Compound  Functional  Result
B hop via Si2+–O–Si4+ (Si(001)/SiO2 interface, model B, crossing 22, θ(Si–O–Si) = 151°, q = +1)  HSE  E_mig 2.04 eV
O/Ir(1 ML)/Rh/Ir(111) system subjected to +5% strain  the mean of r2SCAN and BEEF-vdW  adsorption energy of oxygen at a coverage of 1/4 ML -2.28 eV; differential Ead of O (θ from 1/4 to 1/2 ML) -1.46 eV; energy to exchange the top two layers with adsorbed oxygen -0.18 eV atom⁻¹
P-for-Si substitution in layer 1 of wide a-Ti0.50Si0.50/Si interface sample 4 (site 6, NN: 4 Ti + 3 Si)  r2SCAN (VASP, relaxed, force limit: 0.01)  bulk-to-site segregation energy -0.82 eV; change in electron Schottky barrier height 0.005 eV; excess volume introduced by the dopant 0.801 Å³
atom of antimony moving along Si(III)-O-Si(IV) bridge 6 (bridging angle 131°) at the model A interface between (110)-oriented silicon and SiO2  r2SCAN (VASP, relaxed, arrangements: 3)  ΔEf referenced to the same atom in the Si crystal 2.67 eV
a Σ5(210) grain boundary in Cu with C in hole 1, in a 2-fold cell  r2SCAN (VASP, on a learned potential's structure, coarse mesh)  GB segregation energy E_seg per defect -0.9 eV; grain-boundary energy γGB 0.5 J/m^2
As replacing Ge at site 5 of an amorphous Ti0.33(Si,Ge)0.67 film in contact with Si0.5Ge0.5 (sample 4, coordination: 3 Ti, 2 Ge, 1 Si)  r²SCAN  excess volume introduced by the dopant -0.636 Å³; residual energy E_res after removing the dopant 0.00089 eV; unsigned residual change in volume following dopant removal 0.35 Å³
model 2 of the Σ5(310) boundary in copper doped with oxygen at interstitial position 3  r²SCAN  GB segregation energy E_seg per defect -1.55 eV; grain-boundary energy γGB 0.0500 J/m^2; excess volume ΔV/A 0.576 Å; specific resistance 0.78 fΩ m²
Si hopping along Si³⁺-O-Si⁴⁺ in amorphous SiO2 with an oxygen vacancy (across 4: Si-O-Si 119°)  r2SCAN (VASP, relaxed, arrangements: 3)  E_final − E_initial for the jump 0.120 eV
oxygen on a monolayer of Ru on Pt(111), after 300 L of O2 at 600 K  kinetic Monte Carlo on BEEF-vdW (VASP)  θO 0.79 ML
O adsorbed on the Ir/Os/Ir(111) sandwich structure  the mean of r2SCAN and BEEF-vdW  adsorption energy of oxygen at a coverage of 1/4 ML -1.45 eV; differential Ead of O (θ from 1/4 to 1/2 ML) -1.12 eV; differential O chemisorption energy (1/2 → 1 ML) -0.16 eV; Φ(1/4 ML) − Φ(clean) 0.46 eV; O–surface stretching frequency at 1/4 ML 493 1/cm; energy to exchange the top two layers with adsorbed oxygen -0.047 eV atom⁻¹
C for Ge in the film (site 24, with 7 Ti as neighbours) at a contact of amorphous Ti0.50(Si,Ge)0.50 on Si0.5Ge0.5, wide sample 6  r²SCAN  excess volume introduced by the dopant -13.4 Å³; residual energy E_res after removing the dopant 0.047 eV; unsigned residual change in volume following dopant removal 0.55 Å³
O2 on Rh(111) at -2% strain, with oxygen at 3/8 ML, away from the pair  the mean of r2SCAN and BEEF-vdW  O2 dissociation barrier 0.00 eV; energy of dissociative adsorption of O2 -1.78 eV; work function before O2 adsorption 6.24 eV
substitutional S on Si site 3 (2 Ge and 2 Si neighbours) in plane 4 of the a-Ti0.50(Si,Ge)0.50/Si0.5Ge0.5 contact (wide sample 6)  r²SCAN  excess volume introduced by the dopant 7.44 Å³; residual energy E_res after removing the dopant 0.0017 eV; unsigned residual change in volume following dopant removal 0.20 Å³
Se_Si at the a-Ti0.33(Si,Ge)0.67/Si0.5Ge0.5 contact (sample 4, plane 4, site 1, neighbours: 1 Ge, 3 Si)  HSE06 with spin–orbit coupling  bulk-to-site segregation energy -0.39 eV; change in electron Schottky barrier height -0.523 eV
Σ7(123) molybdenum grain boundary in a 2-fold cell with sulfur in interstice 1 and oxygen replacing the host atom at the small-volume site  PET-MAD (a learned potential, grain ang: 16, relaxed ang: 11)  GB segregation energy E_seg per defect -1.93 eV; grain-boundary energy γGB 0.0800 J/m^2; excess volume ΔV/A 0.661 Å
a Σ11(113) grain boundary in Ir with S in hole 1  r²SCAN  excess volume ΔV/A 1.19 Å; specific resistance 0.666 fΩ m²